According to PBE0-D3(BJ)//ωB97X-D3(BJ), the product complex of the gas-phase ligand exchange Mo(CH3)3F3 + Al(CH3)3 → Mo(CH3)4F2 + Al(CH3)2F (singlet) (remark: not checked against measurements) has an enthalpy at 298 K relative to the separated reactants of -174.3 kJ/mol. At the PW6B95-D3(BJ)//ωB97X-D3(BJ) level, the reactant complex of the gas-phase oxidative addition Ru(Me-amd)2(CO) + SiH2Cl2 → RuH(Me-amd)2(SiHCl2)(CO) (singlet; Me-amd: N,N'-dimethylacetamidinate) (remark: not checked against measurements) shows an enthalpy at 298 K relative to the separated reactants of -81.9 kJ/mol. At the r²SCAN-D4//ωB97X-D3(BJ) level, an intermediate of the gas-phase protolysis IrCl(CO)3 + CH3CH(CH3)OH → Ir(CH3CH(CH3)O)(CO)3 + HCl (singlet, whose only reacting bonds are the old H-O and the new Ir-O, off the path) (remark: not checked against measurements) shows an enthalpy at 298 K relative to the separated reactants of 25.3 kJ/mol. At the r²SCAN-D4//ωB97X-D3(BJ) level, the product complex of the gas-phase protolysis Ni(CH2CHCH2)Cp + PH3 → Ni(CH2CHCH2)(PH2) + CpH (singlet) (remark: not checked against measurements) shows an enthalpy at 298 K relative to the separated reactants of 17.3 kJ/mol. According to PW6B95-D3(BJ)//ωB97X-D3(BJ), the post-reactive complex in the gas-phase abstraction reaction of WBr5 with GeH3 to give WBr4 and GeH3Br (total spin 1) (remark: not checked against measurements; strong spin-orbit coupling is left out) has an enthalpy at 298 K relative to the separated reactants of -194.4 kJ/mol. At the PBE0-D3(BJ)//ωB97X-D3(BJ) level, an intermediate species in the gas-phase formation of Nb(SiHClF)F4 from NbF5 and SiHCl via insertion (multiplicity 1, old and new bonds coexisting, off-pathway) (remark: not checked against measurements) shows an enthalpy at 298 K relative to the separated reactants of -86.2 kJ/mol. At the PBE0-D3(BJ)//ωB97X-D3(BJ) level, the reactant complex of the gas-phase abstraction Mo((CH3)3CN)2Cl2 + SiCl3 → Mo((CH3)3CN)2Cl + SiCl4 (spin doublet) (remark: not checked against measurements) shows an enthalpy at 298 K relative to the separated reactants of -39.4 kJ/mol. According to r²SCAN-D4//ωB97X-D3(BJ), a reaction intermediate of CoCl2 + Al(C2H5)3 → Co(C2H5)Cl + Al(C2H5)2Cl (ligand exchange, gas phase) (quartet, with both the old and the new bonds) (remark: not checked against measurements) has an enthalpy at 298 K relative to the separated reactants of -148.4 kJ/mol.